Calculated properties

Within HSE, O vacancy with 2 added H atoms near the amorphous SiO<sub>2</sub>/amorphous InGaZnO<sub>4</sub> interface (2.2 Å deep in a-InGaZnO<sub>4</sub>, measured from interface 1) (remark: one site in one model; a lower structure may be missing; the passivant doesn't stay bonded at the defect; not checked against measurements) is found to have a binding energy of 2 H relative to free atoms (positive = bound), in charge state +2 before and after of 5.41 eV.

Within transition-state theory on HSE06-D3(BJ)//r²SCAN+rVV10, the reaction CH3O3S* + H2 → MeSO3H + H* at a full inhibitor layer of methanesulfonic acid (bound by MeSO3H + NH2* → CH3SO3* + NH3; 3.4 per nm²) on a-Si<sub>3</sub>N<sub>4</sub> with 4.3 NH<sub>2</sub>/nm² and 4.3 NH/nm² (at a gas pressure of 10 Pa, in a 1.16 nm² simulation cell) (remark: r2SCAN+rVV10 missed its lab check on layers' densities and losses; its edge-sharing tetrahedra may be unusually reactive; one patch of a glass that a learned potential made; the slab has a lower form) is found to have an Arrhenius E<sub>a</sub> of the reaction from the adsorbed state at 250 °C of 2.07 eV, a common logarithm of the forward reaction rate coefficient (per second, from the adsorbed state) at 250 °C of -10.4, a decadic logarithm of the reverse reaction rate constant, k in s⁻¹, at 250 °C of 0.9, an E<sub>a</sub> for desorption of the gaseous product (Arrhenius, 250 °C) of 0.63 eV, a base-10 logarithm of the product desorption rate constant in s⁻¹ at 250 °C of 10.0 and a log10 of the reactive sticking probability at 250 °C of -23.1.

pseudomorphic Ir on V(100) was studied in RPBE (remark: the same calculation in r2SCAN+rVV10 missed its lab check on wetting; the slab's magnetism may be an artefact), where its formation energy per atom of monolayer 1 relative to the unstrained bulk metal (negative = wetting) equals -1.11 eV, its formation energy per atom of monolayer 2 relative to the unstrained bulk metal equals 1.17 eV, its formation energy per atom of monolayer 3 relative to the unstrained bulk metal equals 0.07 eV, its excess surface energy of the monolayer-covered substrate over the bare substrate, bulk-metal reference equals -1.95 J/m², its per-atom atomization energy of the first adsorbed monolayer, to free atoms and the bare substrate equals 7.64 eV and its E<sub>buried</sub> − E<sub>overlayer</sub> per film atom, for the first monolayer under the top substrate layer equals 0.12 eV.

An O atom (bonded to 2 In and 1 Ga; 3.32 Å from the defect) at an O vacancy holding one H (charge -1; as H on metal; the missing O was bonded to 2 In and 1 Ga; nearest metals Ga at 2.0 Å, In at 2.6 Å, In at 2.9 Å, Ga at 2.9 Å and Zn at 3.3 Å) in underdense amorphous InGaZnO<sub>4</sub> of density 5.53 g/cm³ was studied in LAK on r²SCAN geometries (remark: such values missed their lab check; a learned potential made the glass; metals trap two of the electrons, and in HSE06 such forms are almost never as stable as charge +1), where its ¹⁷O C_Q equals 4.92 MHz.

the displacement of one H<sub>2</sub>O from [Co(H<sub>2</sub>O)<sub>6</sub>]²⁺(aq) by C<sub>2</sub>H<sub>3</sub>N<sub>4</sub>⁻(aq) to form [Co(C<sub>2</sub>H<sub>3</sub>N<sub>4</sub>)(H<sub>2</sub>O)<sub>5</sub>]⁺(aq) (ligand, in any protonation state: 3-amino-1,2,4-triazole) was studied in PBE0-D3(BJ)/SMD//B3LYP-D4 with no outer waters (remark: the same calculation in ωB97M-V/SMD missed its lab check; the method's mean absolute error on like measurements is 8.8 log units), where its log10 of the association constant at 25 °C equals 11.3.

A scandium atom occupying a hafnium lattice site in monoclinic hafnium(IV) oxide (P2<sub>1</sub>/c, #14) (lowest formation energy configuration for each q) was studied in HSE (remark: not checked against measurements), where its algebraically smallest eigenvalue of P<sub>ij</sub>, the elastic dipole tensor, in the -1 charge state with E<sub>F</sub> at the valence-band edge (positive if the crystal expands) equals -1.2 eV, its middle principal elastic dipole moment at charge -1, Fermi level at VBM (sign convention: positive expands the crystal) equals -1.0 eV and its largest principal value of the elastic dipole tensor in charge state -1 with the Fermi level at the VBM (positive for lattice expansion) equals 3.6 eV.

Within GGA-PBEsol, randomly placed O atoms on N sites in Mo2N (I41/amd) (3.1 per 100 lattice sites, or 9% of the N sites) (remark: the perfect host distorts too; even the perfect host changes shape in PBEsol, so it may not keep this structure) is found to have a r.m.s. atomic displacement √⟨u²⟩ relative to the lattice sites of 0.10 Å and a largest principal strain against the perfect crystal at equal volume (in any cell, uncertain by up to 2 points) of 0.5 %.

Within r²SCAN+rVV10, H<sub>2</sub>S on the bare Ge(111) (2×2) adatom–rest-atom surface (molecularly adsorbed at 0.60 per nm²) (remark: at best metastable, as a reacted form is lower in r2SCAN+rVV10) is found to have a total Bader charge summed over the adsorbate atoms, net of nuclear charge of 0.00 e and a vacuum level shift ΔE<sub>vac</sub> due to adsorption of -0.02 eV.

Within transition-state theory on HSE06-D3(BJ)//r²SCAN+rVV10, the reaction Zr(NMe2)4 → Zr(NMe2)3* + NMe2* (Zr(NMe2)4 = tetrakis(dimethylamido)zirconium) at a full inhibitor layer of (dimethylamino)trimethylsilane (bound by SiMe3(NMe2) + H* → SiC3H9* + C2H7N; 3.0 per nm²) on hydroxylated m-ZrO<sub>2</sub>(-111) with 4.5 bridging OH/nm² (at a gas pressure of 10 Pa, in a 1.33 nm² simulation cell) (remark: not checked against measurements; a higher saddle may lie on the way; from a constrained structure, not a true saddle; other bonds change too; with estimated vibrations) is found to have a log10 of the net rate per site in s⁻¹ at 150 °C, ignoring competing reactions of -41.1, a log10 of the net rate per site in s⁻¹ at 250 °C, ignoring competing reactions of -34.8 and a log10 of the net rate per site in s⁻¹ at 350 °C, ignoring competing reactions of -30.6.

Within transition-state theory on optB88-vdW//r²SCAN+rVV10, the reaction O-H* + HfCl4 → O-HfCl3* + HCl at a full inhibitor layer of trimethoxy(propyl)silane (bound by Si(nPr)(OMe)3 + H* → SiC5H13O2* + CH4O; 2.8 per nm²), less one molecule per cell, on a-SiO<sub>2</sub> with a surface OH coverage of 4.1 per nm² (at a gas pressure of 10 Pa, in a 1.45 nm² simulation cell) (remark: not checked against measurements; an unconfirmed saddle; one patch of a glass that a learned potential made; the slab has a lower form; with estimated vibrations) is found to have an Arrhenius E<sub>a</sub> of the reaction from the adsorbed state at 250 °C of 0.42 eV, a common logarithm of the forward reaction rate coefficient (per second, from the adsorbed state) at 250 °C of 9.0, a decadic logarithm of the reverse reaction rate constant, k in s⁻¹, at 250 °C of 9.7 and a log10 of the reactive sticking probability at 250 °C of 0.0.

Within r²SCAN+rVV10, the reaction [C4H10N]* + MoCl5 → Cl* + [C4H10N]MoCl4 at a full inhibitor layer of butylamine (bound by BuNH2 → C4H10N* + ½ H2; 6.1 per nm²) on bare W(110) (1.48 nm² cell) (remark: not checked against measurements; the top may be a constrained point on the way into the layer) is found to have a TS energy relative to separated reactants of -0.03 eV.

Within r²SCAN+rVV10, a surface Al atom (bonded to 6 Ru and 2 Al, and to O of the adsorbate; level with the adsorbate-free surface's top heavy atom) beside reacted MoO2Cl2 (split into Cl2MoO (on Al and Ru) and O (on Al and Ru)) on clean (110) surface of RuAl (at a coverage of 1.00/nm²) (remark: other products may be lower) is found to have a minimum Al–Ru bond length of 2.47 Å, a distance from Al to its farthest bonded Ru neighbor of 2.82 Å, a shortest Al–Al bond length of 2.86 Å, a maximum bond distance r<sub>max</sub>(Al–Al) of 2.94 Å and an Al–O(ads) bond length of 1.80 Å.

A surface Co atom (bonded to 9 Co, and to 2 C of the adsorbate; 0.1 Å above the adsorbate-free surface's top heavy atom) beside intact adsorbed hexafluorobutadiene on bare Co(0001) surface (at a coverage of 1.19/nm²) was studied in RPBE ΔSCF on r²SCAN+rVV10 geometries (remark: its lab check passed, but had no case like this; about the mean of a spin-split line), where its Co 2p3/2 core-level shift with respect to the substrate line equals 0.15 eV.

gaseous GeMe3(SiCl3) (name: trimethyl(trichlorosilyl)germane) was studied in binary-encounter-Bethe (BEB) theory on Hartree-Fock orbitals with an ωB97M-V threshold (remark: not checked against measurements), where its maximum of the total ionization cross section σ<sub>ion</sub>(E) for electron collisions equals 23.4 Å² and its position of the maximum in the electron ionisation cross-section equals 70 eV.

the gas-phase dissociative electron attachment e⁻ + GaHFCl → GaHCl + F⁻ was studied in CCSD(T)//ωB97X-D3(BJ) (remark: not checked against measurements), where its 0 K thermochemical threshold energy equals 2.19 eV.

β-phase Ga<sub>2</sub>O<sub>3</sub> (C2/m) at a doping level of 1.6×10²¹ cm⁻³ (H substituting for 2.78% of the O atoms) (neutral dopant in a periodic supercell, site coordinated by 3 Ga (1 tetrahedral), undoped r2SCAN lattice parameters, C<sub>s</sub> site symmetry, without SOC) was studied in LAK on r²SCAN geometries (remark: the same calculation in HSE06 missed its lab check; another form is close in energy, and other methods may prefer it), where its rigid-band electron optical mass along [100] of the dopant-free host at the same carrier concentration equals 0.498 m_e, its electron optical effective mass along b from the rigid bands of the pristine host at equal carrier density equals 0.478 m_e and its optical mass m*<sub>opt</sub> normal to the ab plane (undoped host, rigid bands, same electron concentration) equals 0.475 m_e.

The reaction Si-Si + H2O → Si-OH + H-Si of one molecule with one Si-Si bond in Si<sub>52</sub>N<sub>56</sub>H<sub>16</sub> supercell representing Si-rich amorphous SiN:H with 13 at% H (at one 2.26 Å bond picked for a low transition state, with the attacked Si bonded to 3 N and 1 Si, and the leaving Si to 3 N and 1 Si at angles of 96°, 109° and 122° to the bond, before the molecule comes) was studied in r²SCAN+rVV10 (remark: the glass is a bond-switching model), where its QTAIM charge of the attacked Si center equals 2.72 e and its q<sub>Bader</sub>(leaving Si) equals 1.92 e.

the reaction Si(SiH<sub>3</sub>)<sub>2</sub>(OH)-SiH<sub>3</sub> + H2O (Si-Si cleavage, aqueous, Si cluster model) (direct mechanism in pure water, no adduct, 3 extra explicit H2O, alternative to the lowest-energy path found) was studied in PBE0-D3(BJ)/SMD//B3LYP-D4 (remark: this method missed its lab check), where its Gibbs energy of activation at 25 °C taken as the largest increase from the reactants or any preceding minimum equals 108.6 kJ mol⁻¹.

A nickel atom occupying a gallium lattice site in β-gallium sesquioxide (lowest formation energy configuration for each q) was studied in r²SCAN (remark: the supercell may bias an open shell's anisotropy; not checked against measurements), where its formation energy sensitivity to equibiaxial tensile strain in the (001) plane for the defect with charge 0, ∂E<sub>form</sub>/∂ε equals 44 meV/% and its dE_f/dε (uniaxial stress ∥ [100], tensile ε > 0, q = 0) equals 37 meV/%.

Within HSE06 band edges on the r²SCAN+rVV10 line-up, a ferroelectric Pca2_1 Hf<sub>0.5</sub>Zr<sub>0.5</sub>O<sub>2</sub>(111) film sandwiched between Ru(0001) electrodes under short-circuit conditions (6 cation planes thick, ordered alloy, at +1% biaxial strain, hcp Ru strained to fit the film, abrupt single-domain model, polarization counted from cubic fluorite) (remark: this method missed its lab check) is found to have an electron barrier height for polarization directed away from the interface of 2.25 eV, an electron barrier height for polarization directed toward the interface of 2.44 eV, a hole barrier height for polarization directed away from the interface of 3.45 eV and a hole Schottky barrier height with polarization pointing toward the interface of 3.26 eV.

The etch step (*Ge)2SiCl2 + HCl(g) → (*Ge)SiCl3 + *GeH (HCl breaking the Si-Ge back bond; once the site has reacted with 1 Cl2; Ge in place of two of the site's Si neighbours) on Si(100)-(2×1), with one Cl on each dimer atom (1.18 nm² cell) was studied in r²SCAN+rVV10 (remark: includes the strain of a crowded layer), where its interatomic Si-Cl distance in the activated complex (bond made by the reaction) equals 2.26 Å, its interatomic Ge-H distance in the activated complex (bond made by the reaction) equals 1.75 Å, its interatomic Cl-H distance in the activated complex (bond cleaved by the reaction) equals 1.50 Å, its interatomic Si-Ge distance in the activated complex (bond cleaved by the reaction) equals 2.80 Å and its ν<sub>imag</sub> of the transition state (lower bound) equals 580 1/cm.

Within harmonic transition-state theory on rev-vdW-DF2, the bond-breaking step that turns adsorbed CNH<sub>2</sub> into adsorbed CNH plus hydrogen adatom on Si/Ti-terminated Ti<sub>5</sub>Si<sub>3</sub>(0001) (remark: this method missed its lab check on barriers; the program warned about an electronic state; the barrier may be too low, as DFT didn't follow the whole path) is found to have a 200 °C forward rate constant, log10(k/s⁻¹) of 6.6, a 300 °C forward rate constant, log10(k/s⁻¹) of 7.9, a 400 °C forward rate constant, log10(k/s⁻¹) of 8.7 and a log10 of the reverse rate coefficient in s⁻¹ per surface site at 300 °C, for unit coverages of the reacting species of -5.7.

dissociative electron capture by gaseous Fe(CO)<sub>2</sub>(NO)<sub>2</sub> to form the Fe(CO)<sub>2</sub>(NO)⁻ anion and neutral NO was studied in PBE0-D3(BJ)//ωB97X-D3(BJ) (remark: not checked against measurements; a ground state's spin is unsure), where its 0 K thermochemical threshold energy equals 0.01 eV.

A copper atom occupying a silicon lattice site in titanium monosilicide (Pnma, #62) was studied in r²SCAN, where its relaxation volume in a 192-site supercell equals 1.1 Å3, its d<sub>min</sub>(defect–Si) equals 2.30 Å and its Bader charge on the Cu point-defect atom equals -1.19 e.